Computed values

Within PET-OMat-S+D3(BJ) (machine-learned potential), Al3NO3 (space group R-3m) (+1% uniaxial strain along [0001]) is found to have a total energy per atom referenced to zero strain of 1.260 meV per atom and a σ$_{uniaxial}$ (tensile > 0) of 4.378 GPa.
BaCaTi2O6 (space group P4mm) (-3% biaxial strain in the (001) plane) was studied in MACE-MPA-0 (machine-learned potential), where its total energy per atom referenced to zero strain equals 4.388 meV per atom and its average in-plane stress (σ$_{xx}$ + σ$_{yy}$)/2 (tensile > 0) equals -1.413 GPa.
Sn$_5$SiGe$_6$ (space group #156) (biaxially strained by +3% in the (11$\bar{2}$0) plane) was studied in DFT (PBEsol) (remark: doubtful), where its total energy per atom referenced to zero strain equals 15.44 meV per atom.
Ta$_3$Mo$_2$CrN$_6$ (tantalum molybdenum chromium nitride) (space group #156) (biaxially strained by -0.5% in the (0001) plane) was studied in MACE-MPA-0 (machine-learned potential), where its total energy per atom referenced to zero strain equals 1.073 meV per atom and its average in-plane stress (σ$_{xx}$ + σ$_{yy}$)/2 (tensile > 0) equals -3.364 GPa.
SnSiO$_4$ (space group #65) (biaxially strained by -2% in the (001) plane) was studied in DFT (r2SCAN), where its total energy per atom referenced to zero strain equals 11.80 meV per atom and its average in-plane stress (σ$_{xx}$ + σ$_{yy}$)/2 (tensile > 0) equals -9.910 GPa.
GaAlP$_2$ (gallium aluminum phosphide) (space group #156) (+3% [0001] uniaxial strain, lateral dimensions fixed) was studied in GFN1-xTB (tight binding), where its total energy per atom referenced to zero strain equals 8.467 meV per atom and its σ$_{uniaxial}$ (tensile > 0) equals 3.997 GPa.
wurtzite InSb (under biaxial strain of +3.6% in the (11$\bar{2}$0) plane, other dimensions fixed) was studied in PET-OMAD-S+D3(BJ) (machine-learned potential), where its total energy per atom referenced to zero strain equals 26.23 meV per atom and its average in-plane stress (σ$_{xx}$ + σ$_{yy}$)/2 (tensile > 0) equals 3.273 GPa.
AlGa$_3$P$_3$Sb (space group #156) (biaxially strained by +1.5% in the (10$\bar{1}$0) plane) was studied in GFN1-xTB (tight binding), where its total energy per atom referenced to zero strain equals 4.067 meV per atom and its average in-plane stress (σ$_{xx}$ + σ$_{yy}$)/2 (tensile > 0) equals 1.887 GPa.